{"compound": "tetragonal Ga4PAs2Sb", "space_group": "I-4, tetragonal", "method": "r²SCAN", "lowest optical phonon frequency at Γ (imaginary shown as negative) [cm⁻¹]": 78.95}
{"compound": "Zr8AgAuIn2", "space_group": "C2/m", "system": "+3% biaxial strain in the (001) plane", "method": "r²SCAN", "lowest optical phonon frequency at Γ (imaginary shown as negative) [cm⁻¹]": 55.74}
{"compound": "tetragonal MgHgTe2", "space_group": "I-42d, tetragonal", "method": "PET-OMAD-S (machine-learned potential)", "lowest optical phonon frequency at Γ (imaginary shown as negative) [cm⁻¹]": 12.74}
{"compound": "tetragonal Pd3Au", "space_group": "I4/mmm, tetragonal", "method": "HISS", "remark": "doubtful: it relaxed to a cell whose proportions differ from the given one's by over 8%", "lowest optical phonon frequency at Γ (imaginary shown as negative) [cm⁻¹]": 117.3}
{"compound": "tetragonal PdAuAgIn", "space_group": "I-4m2, tetragonal", "system": "biaxially strained by -2.4% in the (100) plane", "method": "PBEsol", "lowest optical phonon frequency at Γ (imaginary shown as negative) [cm⁻¹]": 98.67}
{"compound": "CaZn", "space_group": "Cmcm", "method": "MACE-MPA-0 (machine-learned potential)", "lowest optical phonon frequency at Γ (imaginary shown as negative) [cm⁻¹]": 99.83}
{"compound": "hexagonal β-CuCNS", "system": "strained +1.8% in shear between [0001] and [1-100]", "method": "r²SCAN", "lowest optical phonon frequency at Γ (imaginary shown as negative) [cm⁻¹]": 26.64, "average high-frequency dielectric constant": 4.588, "direction-averaged n(0)": 2.142}
{"compound": "tetragonal LaRhP", "space_group": "I41md, tetragonal", "method": "HSE06", "lowest optical phonon frequency at Γ (imaginary shown as negative) [cm⁻¹]": 86.59}
{"compound": "cubic LiPbIrH6", "space_group": "F-43m, cubic", "method": "PBEsol", "lowest optical phonon frequency at Γ (imaginary shown as negative) [cm⁻¹]": 54.92, "average high-frequency dielectric constant": 6.120, "direction-averaged n(0)": 2.474, "signed birefringence (nε − nω)": 0.000}
{"compound": "Sc5InAlN7", "space_group": "R3m", "method": "PBEsol", "lowest optical phonon frequency at Γ (imaginary shown as negative) [cm⁻¹]": 82.87}
{"compound": "rhombohedral hafnium disulfide (HfS2)", "space_group": "R-3m, rhombohedral", "method": "rev-vdW-DF2", "lowest optical phonon frequency at Γ (imaginary shown as negative) [cm⁻¹]": 141.6}
{"compound": "Sr2PbO4-type cadmium stannate", "system": "(100) in-plane biaxial strain of +2.4%, no out-of-plane cell relaxation", "method": "r²SCAN", "lowest optical phonon frequency at Γ (imaginary shown as negative) [cm⁻¹]": 68.02}
{"compound": "rhombohedral YNbN2", "space_group": "R-3m, rhombohedral", "method": "HSE06", "lowest optical phonon frequency at Γ (imaginary shown as negative) [cm⁻¹]": 144.7}
{"compound": "monoclinic VBiO5", "space_group": "C2/c, monoclinic", "method": "HSE06", "lowest optical phonon frequency at Γ (imaginary shown as negative) [cm⁻¹]": 35.23}
{"compound": "monoclinic InAsS3", "space_group": "C2/m, monoclinic", "method": "r²SCAN+D3(BJ)", "lowest optical phonon frequency at Γ (imaginary shown as negative) [cm⁻¹]": -128.0}
{"compound": "orthorhombic Sc2ZrPt3", "space_group": "Immm, orthorhombic", "method": "SevenNet-l3i5 (machine-learned potential)", "lowest optical phonon frequency at Γ (imaginary shown as negative) [cm⁻¹]": 44.16}
{"compound": "monoclinic NaGaSe2O8", "space_group": "C2/m, monoclinic", "method": "PBEsol", "lowest optical phonon frequency at Γ (imaginary shown as negative) [cm⁻¹]": 74.97, "average high-frequency dielectric constant": 3.090, "direction-averaged n(0)": 1.758}
{"compound": "monoclinic AgGaSO5", "space_group": "C2/c, monoclinic", "system": "constrained to the AgInSO5 lattice", "method": "r²SCAN", "lowest optical phonon frequency at Γ (imaginary shown as negative) [cm⁻¹]": -69.81, "average high-frequency dielectric constant": 3.338, "direction-averaged n(0)": 1.827}
{"compound": "triclinic PtAl7", "space_group": "P-1, triclinic", "method": "EAM (force field)", "lowest optical phonon frequency at Γ (imaginary shown as negative) [cm⁻¹]": 100.3}
{"compound": "tetragonal In4N2PAs", "space_group": "I-4, tetragonal", "system": "biaxially strained by +3% in the (001) plane", "method": "PBEsol", "lowest optical phonon frequency at Γ (imaginary shown as negative) [cm⁻¹]": 70.20}
{"compound": "Ca4BiTe2I", "space_group": "I4/mmm", "method": "PET-OMat-S (machine-learned potential)", "lowest optical phonon frequency at Γ (imaginary shown as negative) [cm⁻¹]": 46.59}
{"compound": "tetragonal MgZr3", "space_group": "I4/mmm, tetragonal", "system": "biaxially strained by -0.75% in the (001) plane", "method": "PBEsol", "lowest optical phonon frequency at Γ (imaginary shown as negative) [cm⁻¹]": 105.7}
{"compound": "monoclinic LaIn2BiTe4", "space_group": "P2/m, monoclinic", "system": "biaxially strained by +3.6% in the (001) plane", "method": "PBEsol", "lowest optical phonon frequency at Γ (imaginary shown as negative) [cm⁻¹]": 18.76}
{"compound": "TlBiS2", "space_group": "R-3m", "system": "at 2 GPa", "method": "r²SCAN", "lowest optical phonon frequency at Γ (imaginary shown as negative) [cm⁻¹]": 44.40}